First-principles data

1. amorphous InGaZnO₄, O atom (bonded to 2 In and 1 Ga; 3.35 Å from the defect) at interstitial H (charge -1; as a hydroxyl; nearest metals Zn at 2.6 Å, Ga at 2.7 Å, In at 2.7 Å, Zn at 2.8 Å and Ga at 2.8 Å): DFT (r2SCAN) (remark: such values missed their lab check; a learned potential made the glass; metals trap two of the electrons, and in HSE06 such forms are almost never as stable as charge +1) ¹⁷O QCC (C_Q) 4.83 MHz, η (EFG) 0.41
2. monoclinic HfO₂(001)/amorphous SiO₂ stack, Hf atom (bonded to 7 O at 2.04 to 2.21 Å; 3.4 Å from the defect's centre; 4.1 Å into the monoclinic HfO2 from the interface) at interstitial H (charge +1; 4.8 Å into the monoclinic HfO2 from the interface) in a stack: r2SCAN ΔSCF on HSE06 geometries (remark: atoms' shifts narrowly missed their lab check; one small model of the interface; the frozen core made Hf's shifts 21% too large in test molecules) Hf 4f XPS chemical shift from the mean line inside the monoclinic HfO₂ layer of the defect-free stack 0.18 eV
3. substrate-free HfO₂ film 6 cation layers thick, cut parallel to the (001) plane of the non-polar Pbcn crystal, indexed in a 4.9 × 5.7 × 5.2 Å basis, double-sided H₂O adsorption, 1 per side per 28 Å² cell: HSE06 on r2SCAN+rVV10 geometries (remark: not checked against measurements; sensitive to the arrangement of H; the k-mesh can miss a band edge) bulk-referenced electron affinity (average of the two surfaces) 1.04 eV
4. gaseous PH(NHMe)2⁺, doublet, cation of: bis(methylamino)phosphine: ωB97X-D3(BJ) ZPE 3.274 eV
5. HNEtMe adsorbed on bare Ge(100), with buckled dimers (p(2×2)), adsorbed without dissociation, 0.78/nm²: HSE06-D3//r2SCAN+rVV10 (remark: the same calculation in r2SCAN+rVV10 missed its lab check) ΔE_ads (negative means binding) -1.67 eV
6. SnS₂(1L)/Ga₂S₃(1L) stack (polar Ga₂S₃, α-In₂Se₃ prototype), (1×1)/(1×1) heterostructure, polar layer lattice-matched by strain, upon switching its polarization from away from to toward SnS₂: optB86b-vdW (remark: not checked against measurements) change in areal energy density 0.68 meV/Å², Δ[φ(vacuum above) − φ(vacuum below)] 2.674 V, valence-band offset shift Δ[E_v(SnS₂) − E_v(polar layer)] -1.334 eV, shift in CB offset, SnS₂ edge minus polar-layer edge -1.513 eV, change in the average electrostatic potential at the SnS₂ atoms relative to that at the polar-layer atoms 1.296 V
7. SiH(ads) on Pt(111), surface cell area 1.29 nm²: rev-vdW-DF2 (remark: the surface itself rearranges; at best metastable in rev-vdW-DF2; may be far too high, as forms that rebuild the surface were set aside) E_form per adsorbate (mean, 9.3 nm⁻², reference states SiH₄(g), H₂(g)) -1.68 eV, E_form per adsorbate (mean, 10.1 nm⁻², reference states SiH₄(g), H₂(g)) -1.52 eV
8. BCl adsorbed on the Mo (111) facet: rev-vdW-DF2 (remark: some starts fell apart, so it may be short-lived) q_Bader(ads) -0.84 e, adsorbate-induced work function change, one adsorbate per 1.2 nm² 0.06 eV, highest-frequency harmonic mode of the adsorbate 621 1/cm
9. O-deficient site (V_O) with added S close to the a-HfO₂/a-In₂O₃ interface, d_int = 0.6 Å (in a-In₂O₃, from interface #1): hybrid DFT (HSE06) (remark: one site in one model; a lower structure may be missing; not checked against measurements) energy required to remove the S atom to a free atom, with the Fermi level at the CBM of amorphous In₂O₃ 2.57 eV
10. HfO₂ in the tetragonal P42/nmc structure with Sc replacing 6.25% of the cations, charge-balanced by vacancies on 1.56% of the O sites, lattice-matched to the polar phase's (001) plane under -3% biaxial strain, own minimum-energy orientation, cation disorder from a single Hf₃₀Sc₂O₆₃ SQS: DFT (LDA) (remark: not checked against measurements) ε_∞ (mean) 5.21
11. amorphous Si3N4 with 4.3 NH2 and 4.3 NH per nm², etch step (*N)3Si(NH2) + HF(g) → (*N)3SiF + NH3(g) (HF replacing NH2), at the Si that starts bonded to N at 1.72, N at 1.75, N at 1.77 and N at 1.77 Å, whose 1.72 Å bond breaks, 1.16 nm² cell: r2SCAN+rVV10 (remark: not checked against measurements; its edge-sharing tetrahedra may be unusually reactive; one patch of a glass that a learned potential made; one site of one small amorphous model; the surface is metastable, as it has a lower form) energy of reaction for infinitely separated reactants and products -1.06 eV, ΔE_rxn from isolated reactants to adsorbed products (before desorption) -1.45 eV, E_des of the gaseous product 0.39 eV
12. freestanding 6-cation-layer (2̄01) slab cleaved from bulk C2/m β-Ga₂O₃, indexed on a 12.2 × 3.0 × 5.8 Å cell, 2×1 cell, with 2 × (O replaced by NH) on each face per 45 Å² cell: r2SCAN+rVV10 (remark: not checked against measurements) interlayer relaxation between cation layers 1 and 2 relative to the bulk (numbered from the surface, averaged over both faces) -25.4 %, interlayer relaxation between cation layers 2 and 3 relative to the bulk (numbered from the surface, averaged over both faces) 5.7 %, interlayer relaxation between cation layers 3 and 4 relative to the bulk (numbered from the surface, averaged over both faces) 0.3 %
13. hcp Ru (P63/mmc), Re on Ru's site: DFT (r2SCAN) (remark: the same calculation in PBEsol missed its lab check) lowest principal elastic dipole moment (positive sign: defect expands the lattice) 2.2 eV, median of the three elastic dipole tensor eigenvalues (positive when the crystal tends to expand) 2.2 eV, largest principal value of the elastic dipole tensor (positive for lattice expansion) 2.7 eV
14. Si(100)-(2×1) with one OH and one H coadsorbed on each dimer in a non-alternating arrangement along the row, C atom (bonded to H, O and 2 C) of intact adsorbed AlMe2(OiPr), adsorbate coverage of 0.85 per nm²: HSE06 ΔSCF on r2SCAN+rVV10 geometries (remark: its lab check passed, but had no case like this) C 1s XPS peak position on a binding-energy scale zeroed at the adsorbate-free surface's vacuum level and calibrated with one measured line 290.49 eV
15. amorphous In-Ga-Zn-O (In:Ga:Zn = 3:1:2), In atom (bonded to 5 O; to 6 O without the defect; 2.47 Å from the defect) at an O vacancy holding two H (charge +2; as one H on metal and a hydroxyl; the missing O was bonded to 4 In; nearest metals In at 2.0 Å, In at 2.2 Å, In at 2.3 Å, In at 2.5 Å and Ga at 3.5 Å): LAK on r2SCAN geometries (remark: such values missed their lab check, which had only other elements; a learned potential made the glass; includes a lasting rearrangement of the glass) quadrupole coupling constant C_Q of ¹¹⁵In 175 MHz
16. hydroxylated α-Al₂O₃ (0001) facet with bridge-bonded OH at a surface concentration of 15.3/nm², surface Al atom (bonded to 5 O, and to F of the adsorbate; 1.3 Å below the adsorbate-free surface's top heavy atom) beside reacted PF5 (split into F4HOP (with OH from the slab, with no bond to the surface) and F (on Al)), adsorbate coverage of 0.73 per nm²: r2SCAN ΔSCF on r2SCAN+rVV10 geometries (remark: its lab check passed, but had no case like this; other products may be lower) Al 2p3/2 binding energy shift relative to the substrate peak 0.53 eV, Al 2p3/2 initial-state shift vs. the substrate line 0.31 eV, final-state (screening) contribution to the Al 2p3/2 binding energy shift from the substrate line 0.22 eV
17. amorphous Ga-Zn-O with Ga:Zn = 2:1, Ga atom (bonded to 5 O; 2.71 Å from the defect) at interstitial H (charge +1; as a hydroxyl; nearest metals Ga at 2.4 Å, Zn at 2.5 Å, Ga at 2.7 Å, Ga at 2.8 Å and Zn at 2.8 Å): LAK on r2SCAN geometries (remark: such values missed their lab check; a learned potential made the glass) ⁷¹Ga quadrupolar coupling constant C_Q -16.0 MHz
18. clean (111) surface of copper, HfCl4 adsorbed on a full inhibitor layer of 1,2,4-triazole (bound by triazole → C2H2N3* + ½ H2; 5.4 per nm²), 1.48 nm² periodic slab, gas held at 10 Pa: transition-state theory on r2SCAN+rVV10 (remark: not checked against measurements; with estimated vibrations) log10 of the equilibrium site occupancy (fraction of sites) by the intact molecule at 250 °C, neglecting reactions 0.0
19. amorphous In-Ga-Zn-O (In:Ga:Zn = 5:1:6), O atom (bonded to 2 In and 2 Zn; 2.63 Å from the defect) at interstitial H (charge -1; as H on metal; nearest metals Zn at 1.9 Å, In at 2.0 Å, In at 2.2 Å, Zn at 3.2 Å and Ga at 3.3 Å): LAK on r2SCAN geometries (remark: such values missed their lab check; a learned potential made the glass; usually not the lowest form at this charge) ¹⁷O QCC (C_Q) -3.30 MHz
20. alpha-quartz SiO2 (P3221), B on Si's site next to Ga on Si's site, charge -1, spin 1/2, about C1 symmetry, nucleus: Si with 4 O at 1.60 to 1.63 Å, 3.17 Å from the atom with the most spin: hybrid DFT (HSE06) (remark: the isotropic part lacks core polarization) weakest principal silicon-29 hyperfine coupling 1.69 MHz, ²⁹Si A-tensor principal component of second-largest magnitude 2.97 MHz, ²⁹Si principal hyperfine coupling constant of largest magnitude 3.22 MHz
21. gaseous WHCl4⁺, singlet, cation of: tetrachlorohydridotungsten: ωB97X-D3(BJ) ZPE 0.402 eV, minimum harmonic frequency ω_min 112 1/cm, harmonic wavenumber of the highest-frequency mode 2192 1/cm
22. amorphous In-Ga-Zn-O (In:Ga:Zn = 2:3:1), O atom (bonded to 3 Ga; 2.86 Å from the defect) at interstitial H (charge -1; as a hydroxyl; nearest metals Zn at 2.5 Å, Ga at 2.6 Å, In at 2.8 Å, In at 2.9 Å and In at 3.0 Å): DFT (r2SCAN) (remark: not checked against measurements; a learned potential made the glass; metals trap two of the electrons, and in HSE06 such forms are almost never as stable as charge +1; includes a lasting rearrangement of the glass; without the cell's charged background, about 0.2 eV higher per unit of positive charge; with the core hole its sign may differ) O 1s binding energy shift in the initial-state approximation, relative to the O mean in the pristine film -0.11 eV, initial-state O 1s core-level shift (CLS) from the same atom's binding energy in the pristine structure 0.17 eV
23. substrate-free Hf₀.₅Zr₀.₅O₂ film 7 cation layers thick, cut parallel to the (101) plane of the non-polar Pbcn crystal, Miller indices referred to a 4.9 × 5.7 × 5.2 Å cell, alternating Hf and Zr planes, clean surface: HSE06 on r2SCAN+rVV10 geometries (remark: this method missed its lab check; the k-mesh can miss a band edge) mean bulk-based ionization potential (IP) of the top and bottom surfaces 7.80 eV
24. wurtzite GaN co-doped with Mg (4.17% of cation sites) and Si (4.17% of cation sites), fully relaxed, single Ga₄₄Mg₂Si₂N₄₈ SQS, single domain: DFT (r2SCAN) (remark: the same calculation in r2SCAN+rVV10 missed its lab check) piezoelectric charge coefficient (d33) 2.6 pm/V, piezoelectric charge coefficient (d31) -1.3 pm/V, piezoelectric charge coefficient (d15) -3.0 pm/V, effective piezoelectric coefficient d33,f of a clamped film along c 1.92 pm/V
25. wurtzite GaN (P63mc), As on Ga's site, charge +2, no free-carrier scattering, 1e20 defects/cm³, averaged over directions: HSE06 (partly with r2SCAN force constants) + T-matrix and Boltzmann transport (remark: the same calculation in r2SCAN missed its lab check on dopants that give free carriers; the defect's scattering is probably a little low) k_L (T = 200 K) 294 W/m-K, k_L (T = 400 K) 129 W/m-K, k_L (T = 600 K) 84.9 W/m-K
26. B₂H₆ on an otherwise clean Ir(111) surface, coverage 0.98 per nm², reacted: split into B2H3 (on Ir) and 3 × H (on Ir), 4 B-H bonds opened: rev-vdW-DF2 closest bonding distance of adsorbate B to surface Ir 2.13 Å
27. gaseous AuCl(PF3), name: chloro(trifluorophosphine)gold: ωB97M-V//ωB97X-D3(BJ) proportion of P 3p character in the extra electron's orbital in the optimised anion structure 55 %, proportion of F 2p character in the extra electron's orbital in the optimised anion structure 23 %, proportion of P 3s character in the extra electron's orbital in the optimised anion structure 8 %, proportion of Au 6s character in the extra electron's orbital in the optimised anion structure 4 %, added-electron orbital character not attributable to occupied free-atom shells (geometry-optimized anion) 4 %, RMS radius of the excess-electron orbital in the relaxed anion 1.8 Å
28. 4H-silicon carbide, vanadium atom occupying a C lattice site, 4H polytype, quasi-cubic C site, neutral charge state with 3 unpaired electrons, V relaxed off-site into an interstitial–vacancy-like pair, defect concentration 1 × 10²⁰ cm⁻³: PBEsol (partly with r2SCAN force constants) + T-matrix and Boltzmann transport (remark: the same calculation in r2SCAN missed its lab check; leaves out scattering by the defect's spin or reorientation; from a small supercell, whose images affect the defect strongly) κ_L (⊥ c, 300 K) 158 W/m-K, lattice thermal conductivity along the c axis at 300 K 150 W/m-K
29. 3C-gallium phosphide, H atom occupying a P lattice site, q = +2, H relaxed off-site, no electron–phonon scattering, defect density 1e20 cm⁻³: r2SCAN + T-matrix and Boltzmann transport (remark: this method missed its lab check on dopants that give free carriers; rough, as an atom is too loosely held to be harmonic) average phonon-defect scattering rate at 0.5 THz due to the mass difference only 0.0016 ns⁻¹, average phonon-defect scattering rate at 1 THz due to the mass difference only 0.027 ns⁻¹, average phonon-defect scattering rate at 1.5 THz due to the mass difference only 0.15 ns⁻¹, average phonon-defect scattering rate at 2 THz due to the mass difference only 0.53 ns⁻¹, average phonon-defect scattering rate at 3 THz due to the mass difference only 4.6 ns⁻¹
30. amorphous In₂O₃, In atom (bonded to 5 O; 3.22 Å from the defect) at an O vacancy holding one H (charge +1; as H on metal; the missing O was bonded to 3 In; nearest metals In at 2.0 Å, In at 2.2 Å, In at 2.5 Å, In at 3.2 Å and In at 3.7 Å): LAK on r2SCAN geometries (remark: such values missed their lab check, which had only other elements; a learned potential made the glass) quadrupole coupling constant C_Q of ¹¹⁵In 289 MHz
31. gas-phase dissociative ionization e⁻ + ZnH(iPr) → ZnH + iPr⁺ + 2 e⁻: PBE0-D3(BJ)//ωB97X-D3(BJ) (remark: not checked against measurements) 0 K thermochemical threshold energy 9.86 eV
32. C16 Zr₂Rh, crystal structure from r2SCAN: r2SCAN + Boltzmann transport with a constant mean free path (remark: not checked against measurements; the lattice has imaginary phonons at 295 K in one or more functionals) relative resistivity change in a transverse magnetic field (orbital effect, averaged over three axes, B times mean free path of 100 T nm) 2.1 %, relative resistivity change in a transverse magnetic field (orbital effect, averaged over three axes, B times mean free path of 1000 T nm) 57 %, orbital Δρ/ρ (B ∥ I, three-axis average, Bℓ = 100 T nm) 1.1 %, orbital Δρ/ρ (B ∥ I, three-axis average, Bℓ = 1000 T nm) 22 %